First-principles data

HSE06 ΔSCF predicts that an Al atom (bonded to 3 O at 1.78 to 1.79 Å and 2 F at 1.88 to 1.92 Å; bonded to the added F; 3.6 Å into the amorphous Al2O3 from the interface) at an O vacancy with added 2 F (charge 0; 2.3 Å into the amorphous Al2O3 from the interface) in a stack of Al2O3 on InGaZnO4 (both amorphous) (remark: atoms' shifts narrowly missed their lab check; one small model of the interface; the frozen core made Al's shifts 12% off in test molecules) has an Al 2p binding energy shift with respect to the same atom without the defect of 1.04 eV.
PBEsol ΔSCF on r2SCAN geometries predicts that Al on Hf's site next to In on Hf's site in monoclinic HfO2 in P21/c (charge -2, atom: Al with 6 O at 1.85 to 2.12 Å, part of the defect) (remark: such values missed their lab check, which had only other elements) has an Al 2p core-level shift with respect to Al_Hf in the -1 charge state of -0.38 eV.
PBEsol ΔSCF on r2SCAN geometries gives an Al dopant on a La site adjacent to a Ge dopant on a La site in A-type lanthanum(III) oxide (charge -3, atom: Al with 4 O at 1.76 to 1.80 Å, part of the defect) (remark: such values missed their lab check, which had only other elements) an Al 2p core-level shift with respect to Al_La in the 0 charge state of -0.44 eV.
r2SCAN ΔSCF gives Li on Al's site next to a vacancy of N in wurtzite AlN in P63mc (charge -1, atom: Al with 3 N at 1.89 to 1.90 Å, 1.9 Å from the defect) (remark: such values missed their lab check, which had only other elements) a binding-energy shift of the Al 2p photoemission peak from its position in the defect-free material of -0.29 eV, an initial-state component of the aluminum 2p XPS chemical shift, referenced to the defect-free host of 0.16 eV and a final-state contribution to the Al 2p core-level shift relative to the perfect crystal of -0.45 eV.
HSE06 ΔSCF on r2SCAN geometries gives C on As's site next to interstitial H in zinc-blende AlAs in F-43m (charge 0, atom: Al with 1 C at 2.02 Å and 3 As at 2.48 to 2.53 Å, 2.0 Å from the defect) (remark: such values missed their lab check, which had only other elements; one k-point can split like atoms by about 0.3 eV) a binding-energy shift of the Al 2p photoemission peak from its position in the defect-free material of -0.07 eV.
r2SCAN ΔSCF predicts that Si on Al's site next to interstitial H in rhombohedral LaAlO3 in R-3c (charge 0, atom: Al with 1 H at 1.82 Å and 6 O at 1.86 to 2.34 Å, 1.8 Å from the defect) (remark: such values missed their lab check, which had only other elements) has a binding-energy shift of the Al 2p photoemission peak from its position in the defect-free material of 0.13 eV, an initial-state component of the aluminum 2p XPS chemical shift, referenced to the defect-free host of 0.25 eV and a final-state contribution to the Al 2p core-level shift relative to the perfect crystal of -0.12 eV.